Calculated properties

Formula; Space group; Case; Theory; Remark; Result
orthorhombic SrAu2SiS4; I222, #23; -; r2SCAN meta-GGA; -; bulk modulus 31 GPa
triclinic CsAlAs2SeS4; P1, #1; -; r2SCAN meta-GGA; -; "shear modulus G 8 GPa; Young's modulus E 20 GPa"
orthorhombic BaPdS2; Cmcm, #63; -; HSE06 hybrid DFT; -; calculated Eg (direct) 1.32 eV
monoclinic SrMn11SeS11; Cm, #8; -; HSE06 hybrid DFT; -; calculated band-gap energy 2.7 eV
Ba3FeSi2O8; C2/m; (11-1) surface; r2SCAN meta-GGA; -; surface formation energy 0.8 J m-2
tetragonal ordered Cd0.5Zn0.5SnN2; I-4, #82; (110) surface plane; r²SCAN+rVV10; -; surface formation energy 1.8 J m-2
monoclinic Cu2HfI6; Pc, #7; -; r²SCAN+rVV10; -; "shear modulus G 7 GPa; Young's modulus E 19 GPa"
monoclinic NiZr2N3; P21/m, #11; (10-2) surface plane; r2SCAN meta-GGA; -; surface formation energy 1.4 J m-2
rhombohedral Th3Ni3Sb4; R3m, #160; -; r2SCAN meta-GGA; -; net magnetization 0.0 μB/atom
cubic Mg27TeSe26; F-43m, #216; (331) surface plane; r2SCAN meta-GGA; may be polar; surface formation energy 0.7 J m-2
rhombohedral NiHf(BO3)2; R-3, #148; -; r2SCAN meta-GGA; -; "shear modulus G 87 GPa; Young's modulus E 225 GPa"
orthorhombic BiCuS; Pnma, #62; -; r2SCAN meta-GGA; -; E_form -0.2 eV/atom
W5Re24; I-43m; -; r2SCAN meta-GGA; -; average volume per atom 15 Å³ per atom
rhombohedral BaSn2Bi; R-3m, #166; -; r²SCAN+rVV10; -; "density 7.45 g/cm³; energy above the convex hull of competing phases 16 meV/atom; atomisation energy per atom 3.46 eV/atom; total DOS at the Fermi energy 0.41 per eV per atom"
orthorhombic Al2SiSe; Pna21, #33; (100) surface plane; r2SCAN meta-GGA; -; surface formation energy 0.7 J m-2
orthorhombic TaWFeCoGeSi; Pmm2, #25; -; r2SCAN meta-GGA; -; bulk modulus 226 GPa
triclinic In2Ga3AlAs6; P1, #1; (1-10) surface plane; r²SCAN+rVV10; -; surface formation energy 0.7 J m-2
TbLu3Br6; C2/m; -; r²SCAN+rVV10; -; "density 6.57 g/cm³; energy above the convex hull of competing phases 20 meV/atom"
rhombohedral LiBi2Te4; R-3m, #166; (0001) surface plane; r²SCAN+rVV10; -; work function φ 5.6 eV
tetragonal VCo2Bi; I4/mmm, #139; -; r2SCAN meta-GGA; -; net magnetization 0.0 μB/atom
orthorhombic Ni2RuWRe2O12; Cmmm, #65; -; r2SCAN meta-GGA; -; bulk modulus 211 GPa
NbMoSi4; P4/mmm; -; r²SCAN+rVV10; -; average volume per atom 14 Å³ per atom
Sc5ZrC4; C2/m; -; r2SCAN meta-GGA; -; "shear modulus G 86 GPa; Young's modulus E 207 GPa"
orthorhombic RhPt2; Immm, #71; -; r²SCAN+rVV10; -; "largest atomic magnetic moment 1.09 Bohr magnetons; saturation magnetic polarisation Js 0.51 T; magnitude of the spin polarization at the Fermi level 4 %; energy of the lowest non-ferromagnetic order relative to the ferromagnetic state 30 meV per magnetic atom"
La2Ni2In; Cmmm; -; r2SCAN meta-GGA; -; average volume per atom 23 Å³ per atom
tetragonal CaGa2Te4; I-4, #82; -; r2SCAN meta-GGA; -; average volume per atom 34 Å³ per atom
monoclinic Tl2Nb4O11; C2/c, #15; -; r²SCAN+rVV10; -; average volume per atom 13 Å³ per atom
tetragonal ordered Sn0.25Ge0.5Si0.25; I-42d, #122; -; an optimally tuned hybrid (PBE-based, with a spin-orbit correction); -; calculated Eg^dir − Eg (optimally tuned hybrid) 0.13 eV
rhombohedral Na2Ba3HgPo2Te2; R-3m, #166; -; HSE06 hybrid DFT; -; calculated Eg (direct) 2.09 eV
tetragonal NaTaPd5; P4/mmm, #123; -; r2SCAN meta-GGA; -; net magnetization 0.0 μB/atom
triclinic Gd16Si7O36(AsO4); P1, #1; -; r2SCAN meta-GGA; -; average volume per atom 13 Å³ per atom
tetragonal Na7TlCl8; P4/mmm, #123; -; the study of doping limits (r²SCAN+rVV10, against HSE06's band edges); -; "p-type pinning energy relative to the VBM -1.22 eV; upper limit of the Fermi level under n-type doping, measured down from the CBM 2.66 eV"